Crystal & Symmetry & System & Theory & Result \\
\hline
Pd6Se & P4/mmm & - & DFT-r2SCAN & mean surface energy of the equilibrium morphology 1.05 J/m2; fractional area of the dominant set of symmetry-equivalent faces on the Wulff polyhedron 33 %; ECS flatness 1.69; Wulff shape elongation 1; sphericity of the Wulff shape 0.91; ΔE$_f$ (5 nm particle) 0.039 eV/atom \\
SrBiO3 & R-3 & - & DFT-r2SCAN & mean surface energy of the equilibrium morphology 0.67 J/m2; ECS flatness 1; Wulff shape elongation 1.04; sphericity of the Wulff shape 0.95; ΔE$_f$ (5 nm particle) -1.890 eV/atom \\
Tl$_3$Si$_{26}$ & P3m1 & - & r2SCAN+rVV10 & mean surface energy of the equilibrium morphology 0.75 J/m2; fractional area of the dominant set of symmetry-equivalent faces on the Wulff polyhedron 67 %; ECS flatness 3.86; Wulff shape elongation 1; ΔE$_f$ (5 nm particle) 0.222 eV/atom \\
LiCs$_2$PO$_4$ & Pnma & - & DFT-r2SCAN & mean surface energy of the equilibrium morphology 0.23 J/m2; fractional area of the dominant set of symmetry-equivalent faces on the Wulff polyhedron 54 %; ECS flatness 2.06; Wulff shape elongation 1.14; sphericity of the Wulff shape 0.77; ΔE$_f$ (5 nm particle) -2.404 eV/atom \\
UAgCsTeS$_2$ & Cmcm & - & DFT-r2SCAN & mean surface energy of the equilibrium morphology 0.30 J/m2; fractional area of the dominant set of symmetry-equivalent faces on the Wulff polyhedron 36 %; ECS flatness 1.59; Wulff shape elongation 1.01; ΔE$_f$ (5 nm particle) -1.192 eV/atom \\
Hf$_2$Sc$_3$N$_5$ & I4/mmm & - & r2SCAN+rVV10 & mean surface energy of the equilibrium morphology 1.82 J/m2; ECS flatness 1.05; Wulff shape elongation 1; sphericity of the Wulff shape 0.81; ΔE$_f$ (5 nm particle) -2.030 eV/atom \\
Zr$_8$Ga$_3$Ge$_{11}$BiTe & Amm2 & - & DFT-r2SCAN & mean surface energy of the equilibrium morphology 0.57 J/m2; fractional area of the dominant set of symmetry-equivalent faces on the Wulff polyhedron 70 %; ECS flatness 4.44; Wulff shape elongation 1.24; sphericity of the Wulff shape 0.62; ΔE$_f$ (5 nm particle) -0.501 eV/atom \\
SnCu$_4$Li & F$\bar{4}$3m & face: (1 0 0) & DFT-r2SCAN & mean surface energy of the equilibrium morphology 1.22 J/m2; ECS flatness 1; Wulff shape elongation 1; sphericity of the Wulff shape 0.97; ΔE$_f$ (5 nm particle) 0.034 eV/atom; area fraction of {100} facets in the Wulff shape 27 % \\